## wurtzite zinc(II) oxide, Na_Zn–S_O complex, charge +1, atom: S with 1 O at 1.73 Å, 2 Zn at 2.29 Å and 1 Na at 2.68 Å, part of the defect
r2SCAN results
ground-state q_Bader(S): -0.11 e